Computed values

When the Ca_Ti defect in anatase TiO2 (space group I41/amd) is calculated with DD-RSH-CAM, the Ca dopant offset from the lattice site at q = +1 is 0.11 Å, the Ca–O nearest-neighbour bond length for charge 0 is 2.14 Å and the Ca dopant offset from the lattice site at q = 0 is 0.14 Å. When a C vacancy with 3 N in place of 3 Si beside it near the interface of SiO2 on the polar faces of 4H-SiC (3.8 Å deep in 4H-SiC, interface 1, Si-face (0001) 4H-SiC/SiO2) is calculated with hybrid DFT (HSE06) (remark: one site in one model), the spin-only total magnetic moment of the supercell, charge state +5 is 0.00 μB. We ran RPBE-D3(0) on r2SCAN+rVV10 geometries on a lone HF molecule on free-standing monolayer h-BN with a 13-atom three-ring hole centred on one B, each of its 9 rim atoms carrying one H (remark: r2SCAN+rVV10 missed its lab check on the few such cases measured; partly strain, at r2SCAN+rVV10's lattice constant) and found that its translocation barrier measured from the physisorption minimum is 0.084 eV. When defect complex of N_O and H near the interface of amorphous HfO2 on amorphous In3GaZn2O8 (distance from interface 1 into the amorphous In3GaZn2O8: 6.4 Å) is calculated with hybrid DFT (HSE06) (remark: one site in one model; the passivant doesn't stay bonded at the defect; its depth differs with its charge; this method missed its lab check), the isotropic N-14 hyperfine coupling constant of the atom with the largest spin density, charge state +5 is 45.9 MHz. We ran DD-PBE0 on O_i in amorphous InGaZnO4 with a low mass density of 5.53 g/cm³ (at a site where it rests at charge 0 as a peroxide ion, with O bonded to Zn at 2.00 Å, In at 2.16 Å, and O bonded to Zn at 2.06 Å, Zn at 2.11 Å, In at 2.28 Å) (remark: a learned potential made the glass; not checked against measurements, and a related check on crystals missed; a single hole may be bound too weakly; one site in one model; includes a lasting rearrangement of the glass) and found that its effective correlation energy U_eff is -0.87 eV. When the aqueous conversion of [Y(H3SiO4)(OH)(H2O)6]⁺ (square antiprismatic, singlet, ligand bound by 1 O, protonated at O ×3) to [Y(H3SiO4)(OH)(H2O)4]⁺ (octahedral, singlet, ligand bound by 1 O, protonated at O ×3) (balanced by liquid water; ligand, in any protonation state: silicate) is calculated with r2SCAN-D4/SMD//B3LYP-D4 with no outer waters (remark: not checked against measurements), the change in standard Gibbs free energy at 25 °C is 18.7 kJ/mol. We ran DD-PBE0 on HSE06 geometries on S on Ge's site next to a vacancy of Ge in diamond-cubic Ge (space group Fd-3m) (at the measured lattice, charge +1, spin 1/2, about Cs symmetry, nucleus: Ge with 4 Ge at 2.44 to 2.47 Å, 4.19 Å from the atom with the most spin, mean of 2 alike) (remark: probably depends on the cell's size; sensitive to the k-mesh) and found that its spin density integrated over the atom's Voronoi cell is 0.035 electrons. We ran ωB97X-D3(BJ) on the gas-phase proton-transfer reaction RuCl4 + HBr → RuBrCl3 + HCl and found that its length of the newly formed H–Cl bond in the second product is 1.28 Å and its MBO of the newly formed H–Cl bond in product 2 is 0.99. When AlH2F adsorbed on the Al/Ru termination of RuAl(110) is calculated with RPBE//rev-vdW-DF2 (remark: the same calculation in rev-vdW-DF2 missed its lab check), the energy of adsorption (negative = exothermic) is -3.28 eV and the formation energy, ΔE_form, using solid Al, HF gas and H2 gas as references is -3.70 eV. We ran RPBE//r2SCAN+rVV10 on the reaction CoH* + Cl* + H2(g) → CoH2* + HCl(g) at the added Co atom (originally bonded to 4 Cl) on CoCl2(10-14) carrying one additional CoCl2 formula unit (1.49 nm² surface cell) (remark: not checked against measurements; a state may be metastable; another spin state is close in energy; its electronic state is in doubt) and found that its energy of reaction for ligand uptake is 0.64 eV. When N on O's site next to N on O's site in monoclinic HfO2 (space group P21/c) (on the O site with 3 Hf neighbours at a mean 2.08 Å and the O site with 3 Hf neighbours at a mean 2.08 Å, net spin 2 μB at charge +2 and 1 μB at charge +1) is calculated with hybrid DFT (HSE06) (remark: the spin is unsure), the (2+/+) level relative to the valence band maximum is 2.52 eV and the (2+/+) level's depth below the conduction band minimum is 3.20 eV. When the gas-phase abstraction Ru(CH2CHCH2)2(cod) + CH3 → Ru(cyclo[CH2CH2CHCHCH2CHCHCH])(CH2CHCH2)2 + CH4 (cod: 1,5-cyclooctadiene) is calculated with ωB97X-D3(BJ), the ΔrS(298 K, 1 bar) is 17.9 J/(mol K) and the vibrational zero-point term in ΔrH is -0.4 kJ/mol. When the reaction Ga(CH3)2* → GaCH3* + CH3* (decomposition of an adsorbed fragment; the group's CH3 moves to a surface Ga atom that is three or more bonds from its site, and its Ga atom bonds to a surface Sb atom that is two bonds from its site) at two bonded surface atoms (Ga-CH3 and Sb-Ga(CH3)2) on otherwise adsorbate-free GaSb(110) surface (1.58 nm² surface cell) is calculated with r2SCAN+rVV10, the ZPE correction to Ea (initial state of the path as reference) is -0.02 eV and the ΔE_ZPE of the reaction is 0.00 eV. When Ti-doped polar orthorhombic Hf0.5Zr0.5O2 (Pca2₁) with Ti on 12.5% of cation sites ((111) film, +2% biaxial strain, Hf14Zr14Ti4O64 SQS cell, single domain, axis 1 = long axis, axis 3 ∥ P (fluorite reference)) is calculated with DFT (LDA) (remark: not checked against measurements), the elastic stiffness C44 is 78 GPa, the elastic stiffness C55 is 59 GPa and the elastic stiffness C66 is 110 GPa. When the reaction H2O → OH* + H* (dissociative adsorption) on bare α-quartz SiO2(0001), closed by siloxane bridges (1.44 nm² cell) is calculated with RPBE//r2SCAN+rVV10 (remark: not checked against measurements), the reaction energy referenced to the separated reactants, for the most favorable site found is -0.44 eV. When the band of the symmetric Ru-Al stretch of Al bonded to three Ru (one mode per cell) at the reacting site after the step AlMe2* → AlMe* + Me* (earlier: AlMe3 monomer dissociates at its bond to Me) on pristine Ru(0001) (cell area 1.0 nm²) is calculated with r2SCAN+rVV10 (remark: one Me had left the Al atom beforehand, which the equation doesn't show; the product may have lower forms), the bond length averaged over the stretching bonds is 2.466 Å and the longitudinal interatomic force constant (Cartesian IFC) of the bond is 4.8 eV/Å². We ran RPBE on sulfur segregated at the Cu(111)∥Mo(110) coincidence interface (one impurity atom per 1.11 nm², near-coincidence match of 10:8 surface cells, in-plane rotation 5.3°, misfit accommodated by straining the molybdenum 0.3% and -1.7%) (remark: the same calculation in r2SCAN missed its lab check; an idealized interface, with no sites tried inside the Mo; the conductor would break within itself first) and found that its free-surface minus interface segregation energy per solute atom (Rice-Wang, negative = embrittling), with the solute on the Cu fracture surface is -1.18 eV. We ran hybrid DFT (HSE06) on substitutional carbon on the inner nitrogen sublattice of a free-standing MoSi2N4 monolayer (remark: such sites, shapes and spins missed their lab check) and found that its N_↑ − N_↓ (q = -1) is 0.0 μB, its d(C–Si) to the nearest neighbour at q = -1 is 1.79 Å and its Bader charge on C (q = -1) is -1.69 e. When an In atom (neighbours O at 2.06, 2.10, 2.12, 2.15, 2.21 and 2.55 Å; nearest metal Zn at 2.92 Å; 7.58 Å from the defect) at an O vacancy holding one H (charge 0; as H on metal; the missing O was bonded to 3 In and 1 Ga; nearest metals Ga at 1.8 Å, In at 2.3 Å, In at 2.5 Å, In at 2.8 Å and In at 3.5 Å) in amorphous oxide with a metal composition of In:Ga:Zn = 10:1:1 is calculated with LAK on r2SCAN geometries (remark: not checked against measurements; a learned potential made the glass; it may ionize in a larger cell; the isotropic part lacks core polarization; this form is never the stable one in HSE06), the a_iso(¹¹⁵In) is 38.1 MHz, the smallest-magnitude principal value of the ¹¹⁵In hyperfine tensor is 37.3 MHz, the ¹¹⁵In hyperfine coupling tensor principal component (intermediate in magnitude) is 37.3 MHz and the largest-magnitude eigenvalue of the In-115 hyperfine matrix is 39.7 MHz. We ran binary-encounter-Bethe (BEB) theory on Hartree-Fock orbitals with an ωB97M-V threshold on gaseous AlBr2I (name: dibromoiodoaluminium) (remark: this method missed its lab check) and found that its σ_max (total electron-impact ionization) is 15.2 Å². When gaseous ZrCl4(C2H4) (name: tetrachloro(ethylene)zirconium) is calculated with G0W0@ωB97X-D3(BJ)//ωB97X-D3(BJ) (remark: not checked against measurements), the binding energy of occupied level 7 counted down from the HOMO, degenerate levels counted once is 13.6 eV, the binding energy of occupied level 8 counted down from the HOMO, degenerate levels counted once is 14.1 eV, the binding energy of occupied level 9 counted down from the HOMO, degenerate levels counted once is 15.9 eV, the binding energy of occupied level 10 counted down from the HOMO, degenerate levels counted once is 17.4 eV, the binding energy of occupied level 11 counted down from the HOMO, degenerate levels counted once is 20.6 eV and the binding energy of occupied level 12 counted down from the HOMO, degenerate levels counted once is 24.4 eV. When cyclo[CCHCH(O)CHCH]* + O* → cyclo[CCCHCH(O)CH]* + OH* on Rh(100) is calculated with optB88-vdW//rev-vdW-DF2 (remark: not checked against measurements), the reaction energy E_rxn, non-interacting separate adsorbates is 0.10 eV. We ran r2SCAN+rVV10 on a free-standing Hf0.5Zr0.5O2 slab (parent phase: monoclinic P21/c, orientation: (-111), cation layers: 6) (planes alternating Hf and Zr, unpassivated, 1 Zn substituting Hf plus 1 O vacancy per 44 Å² surface cell, dopants mid-film) (remark: not checked against measurements) and found that its mean effective coordination number (ECoN) of Zn is 4.6, its average Zn bond length is 2.077 Å, its average Bader charge of Zn is 1.36 e, its minimum distance r_min from Zn to the O vacancy site is 2.27 Å and its mean Δ(bond vector) far from dopants is 0.05 Å. We ran HSE06-D3(BJ)//r2SCAN+rVV10 on the etch step *PH2 + *PH → *P + PH3(g) (PH3 forming from PH2 and a neighbouring PH; once the site has reacted with 3 HCl) on bare GaP(110) (1.25 nm² cell) (remark: not checked against measurements; the initial surface may have a lower form; the product's form varies between like surfaces) and found that its backward activation energy Ea,b (adsorbed products as reference) is 0.64 eV. We ran TASK on r2SCAN+rVV10 geometries on a shorted capacitor of tetragonal (P4mm) PbZr0.5Ti0.5O3 (001) between Ru(0001) electrodes (11 cation planes thick, ending in (Zr,Ti)O2, ordered alloy, hcp Ru strained to fit the film, abrupt single-domain model) (remark: the same calculation in r2SCAN+rVV10 missed its lab check; includes any change in the interface's bonding) and found that its ferroelectric modulation of the electron barrier height (polarisation away from minus towards the electrode) is 0.35 eV. When cleavage fracture on (10-11) planes in TaN (space group P-62m) (ε-phase, interplanar spacing at the cut 0.53 Å, symmetric N termination) is calculated with r2SCAN+rVV10 on r2SCAN geometries (remark: not checked against measurements; r2SCAN probably overstates the clean faces' magnetism), the relaxed work of separation W_sep in the 1×1 surface cell (both surfaces combined) is 5.83 J m-2, the rigid W_sep (both faces together, unrelaxed) is 6.55 J m-2 and the σ_max of the rigid traction–separation curve (estimated at the r²SCAN peak position) is 51.2 GPa. We ran optB88-vdW//rev-vdW-DF2 on the reaction Ni(Me-amd)2* + H* → Ni(Me-amd)* + HMe-amd* on Ni/Si-terminated NiSi(111) precovered with 2.6 H per nm² (1.54 nm² cell, HMe-amd: N,N'-dimethylacetamidine, Me-amd: N,N'-dimethylacetamidinate) (remark: the same calculation in rev-vdW-DF2 missed its lab check on clean surfaces' barriers; the clean surface's cell may differ in width) and found that its change in apparent activation energy relative to the clean surface, both measured from the gas phase is 0.26 eV. When an In atom (neighbours O at 2.03, 2.07, 2.08, 2.14 and 2.32 Å; nearest metal Ga at 2.99 Å; 2.76 Å from the defect) at interstitial H (charge +1; as a hydroxyl; nearest metals Ga at 2.5 Å, Ga at 2.6 Å, In at 2.8 Å, Ga at 2.8 Å and In at 2.9 Å) in amorphous indium-gallium oxide (1:5 In:Ga) is calculated with HSE06 ΔSCF on r2SCAN geometries (remark: not checked against measurements; a learned potential made the glass; without the cell's charged background, about 0.2 eV higher per unit of positive charge), the EB(In 3d) − ⟨EB(In 3d, defect-free film)⟩ is 0.37 eV. When gaseous WH2F3 (name: trifluorodihydridotungsten) is calculated with binary-encounter-Bethe (BEB) theory on G0W0 levels//ωB97X-D3(BJ) (remark: not checked against measurements), the Maxwellian EII rate coefficient at kT_e = 2 eV is 1.3e-16 m³/s, the Maxwellian EII rate coefficient at kT_e = 3 eV is 1.1e-15 m³/s, the Maxwellian EII rate coefficient at kT_e = 5 eV is 8.1e-15 m³/s and the Maxwellian EII rate coefficient at kT_e = 10 eV is 4.9e-14 m³/s. When the Mn_B defect in cubic BAs (energetically preferred configuration in each charge state) is calculated with DD-r2SCAN (remark: not checked against measurements), the ΔV_rel (q = -1, EF = EV) is 17.8 Å³, the defect relaxation volume in charge state -1 at EF = E_CBM is 18.9 Å³, the biaxial strain coefficient of the formation energy ((001) plane, tensile strain positive) in charge state -1, Fermi energy at the valence-band maximum is -248 meV/% and the strain coefficient of the formation energy for uniaxial stress along [110], tension positive, charge state q = -1, EF = VBM is -122 meV/%. When an N dangling bond (backed by two Si) with added F near the interface of Si3N4 on the polar faces of Al0.25Ga0.75N (3.3 Å into the amorphous Si3N4 from interface 1, the metal face, (0001), of Al0.25Ga0.75N against Si3N4) is calculated with hybrid DFT (HSE06) (remark: one site in one model; a lower structure may be missing; the passivant doesn't stay bonded at the defect; the defect moves or rebonds away from this site; this method missed its lab check), the energy of the -1/-2 transition level relative to the valence-band edge of Al0.25Ga0.75N is 1.92 eV. We ran r2SCAN molecular dynamics on a primary knock-on silicon atom in SiGe (space group F-43m) (primary knock-on atom with 4 bonds to Ge, directed along [-1 0.15 0.55], 46° from head-on with a bonded neighbor, aimed 1.1 Å wide of the Ge atom 4.5 Å ahead, 144-atom system at 0 K) and found that its peak kinetic energy of any non-PKA atom (51.4 eV recoil) is 25.8 eV, its peak kinetic energy of any non-PKA atom (56.3 eV recoil) is 29.1 eV and its peak kinetic energy of any non-PKA atom (61.6 eV recoil) is 32.4 eV.